Calculated properties

Q: What does transition-state theory on optB88-vdW//r²SCAN+rVV10 give for the reaction AcOH → OAc* + H* (by O-H scission, with further changes of bonds; AcOH = acetic acid) on clean TiSi2(001) with the C54 structure (1.57 nm² supercell, gas pressure 10 Pa) (remark: r2SCAN+rVV10 missed its lab check on sticking probabilities; its electronic state is in doubt; other bonds change too; the slab has a lower form)?
A: The log10 of the reverse rate constant in s⁻¹ at 250 °C is 0.3 and the log10 of the probability of reaction per gas-surface collision at 250 °C is 0.0.

Task: estimate the PBE0-D3(BJ)//ωB97X-D3(BJ) result for the gas-phase dissociative ionization e⁻ + Mo(MeCp)(CO)(NO) → Mo(MeCp)(NO)⁺ + CO + 2 e⁻ (remark: not checked against measurements; the double hybrid and the other functionals disagree).
Answer: thermodynamic threshold energy at 0 K 8.44 eV

Q: What does PBE0-D3(BJ)//ωB97X-D3(BJ) give for the gas-phase dissociative ionization e⁻ + GeMeEt → GeMe + C2H5⁺ + 2 e⁻ (remark: not checked against measurements)?
A: The thermodynamic threshold energy at 0 K is 10.64 eV.

Q: What does DFT-r2SCAN give for C on Si's site next to interstitial H in 4H-SiC in P63mc (on the quasi-cubic site of Si, net spin 1 μB at charge 0 and 0 μB at charge -1)?
A: The ΔQ (0/-1) is 0.98 amu^½ Å and the maximum ionic displacement between the 0 and -1 charge states is 0.34 Å.

Task: estimate the DFT-r2SCAN result for V3PN in Cmcm.
Answer: a-axis length 3.0991 Å, lattice constant b 9.656 Å and c-axis lattice parameter 7.3368 Å

Q: What does r²SCAN-D4/SMD//B3LYP-D4 give for the Si–N bond-breaking reaction between HCl and Si(NHSiH3)2F-NHSiH3 (silicon nitride in the cluster approximation) under aqueous conditions (explicit solvation by 3 extra waters, 1 molar etchant in preassociated form, associative channel) (remark: this method missed its lab check; the change with temperature is unreliable; ωB97M-V's Si-N barriers are far below those from measured etch rates)?
A: The log10(k_Eyring/s⁻¹) per bond at 80 °C with 1 mol/L pre-associated etchant is 0.2.

Task: estimate the PBEsol on rescaled RPBE geometries result for the O–vacancy complex in Co in P6_3/mmc (FM order, CN(O–Co) = 5, incl. E_f(vacancy), O2(g) reference) (remark: not checked against measurements).
Answer: solution energy E_sol excluding zero-point energy 0.84 eV and E_sol incl. RPBE ZPE 0.87 eV

Task: estimate the r²SCAN on HSE06 geometries result for C on the O site paired with an O vacancy in ordered Hf0.5Zr0.5O2 in Pc (polar orthorhombic phase, Hf and Zr in alternate (001) planes, charge -1, spin 1/2, on the O site with 1 Hf and 2 Zr at a mean 2.11 Å and the O site with 2 Hf and 2 Zr at a mean 2.19 Å, about C1 symmetry, nucleus: O with 2 Zr at 2.06 to 2.13 Å and 1 Hf at 2.14 Å, 2.13 Å from the atom with the most spin) (remark: this charge is never the stable one; in a test radical the isotropic part was over 25% off the all-electron value).
Answer: ¹⁷O isotropic hyperfine coupling constant -8.20 MHz and A_dip(¹⁷O) (A∥ = A_iso + 2A_dip) -3.09 MHz

Q: What does DFT-HSE06 give for Au on the Hf site in monoclinic HfO2 (total magnetic moment 0 μB for q = -1 and 1 μB for q = -2) (remark: such values missed their lab check)?
A: The emission FWHM at 0 K for electron capture in charge state -1 is 0.61 eV.

Q: What does rev-vdW-DF2 give for SOCl2 on NH-covered TiN(111) (θ = 1 ML NH, next-layer N sites) (adsorbed as the whole molecule, 1.08 per square nanometre) (remark: an idealized termination; at best metastable, as a reacted form is lower in r2SCAN+rVV10; a bond of the surface opens)?
A: The length of the shortest adsorbate-to-surface O-Ti bond is 1.90 Å.

Q: What does transition-state theory on HSE06-D3(BJ)//r²SCAN+rVV10 give for the reaction O-H* + Ru(tmm)(CO)3 → O-Ru(CO)3(tmm·H)* (Ru(tmm)(CO)3 = tricarbonyl(trimethylenemethane)ruthenium) at a full inhibitor layer of aniline (bound by aniline + OH* → C6H6N* + H2O; 2.7 per nm²) on amorphous TiO2 surface with an OH density of 4.1 nm⁻² (1.46 nm² supercell, gas pressure 10 Pa) (remark: not checked against measurements; an unconfirmed saddle; one patch of a glass that a learned potential made; other bonds change too; with estimated vibrations)?
A: The log10 of the reverse rate constant in s⁻¹ at 250 °C is -5.6.

Q: What does DFT-HSE06 give for a N vacancy paired with a H interstitial defect in β-Si3N4 (charge -3, spin 1/2, on the N site with 3 Si at a mean 1.74 Å, about Cs symmetry, nucleus: Si with 3 N at 1.83 Å and 1 Si at 2.38 Å, 2.38 Å from the atom with the most spin, mean of 2 alike) (remark: the isotropic part lacks core polarization)?
A: The ²⁹Si A-tensor principal component of least magnitude is -52.1 MHz, the median-magnitude eigenvalue of A(²⁹Si) is -57.4 MHz and the ²⁹Si principal hyperfine coupling constant of largest magnitude is -114 MHz.

Task: estimate the HSE06 on r²SCAN geometries result for an O atom (bonded to 2 In and 1 Ga; to 2 In and 2 Ga without the defect; 3.24 Å from the defect) at an O vacancy (charge 0; the missing O was bonded to 2 In and 1 Ga; nearest metals In at 1.6 Å, In at 1.8 Å, Ga at 2.8 Å, In at 3.2 Å and In at 3.9 Å) in amorphous In-Ga-Zn oxide (In:Ga:Zn = 4:1:1) (remark: such values missed their lab check; a learned potential made the glass; includes a lasting rearrangement of the glass).
Answer: nuclear quadrupole coupling constant C_Q of ¹⁷O 4.97 MHz

Q: What does r²SCAN with semicore states give for an O atom (bonded to 2 In and 1 Zn at 1.91 to 2.14 Å) in low-density non-crystalline InGaZnO4 (mass density 5.24 g/cm³) (quenched structure 6, no defects) (remark: such values missed their lab check; a learned potential made the glass)?
A: The nuclear quadrupole coupling constant C_Q of ¹⁷O is 3.71 MHz.

Q: What does DFT-HSE06 give for SrAu2Al2 in P4/nmm (geometry optimized at the r²SCAN level)?
A: The average carrier speed at the Fermi level is 7.93 ×10⁵ m/s.

Q: What does r²SCAN+rVV10 give for one CO2 molecule in organosilicate glass (SiCOH) with CH3/Si = 1 (Si22C22O33H66 model) (at rest in the lowest-energy site of one cell, centered 2.34 Å from the nearest atom of the pristine glass, shortest contact O–H 2.45 Å) (remark: the glass is a bond-switching model)?
A: The sum of the net Bader charges of the molecule's atoms is -0.03 e, the longest intramolecular bond length is 1.170 Å, the maximum displacement d_max of any glass atom is 0.53 Å and the strain energy E_strain of the host glass is 0.05 eV.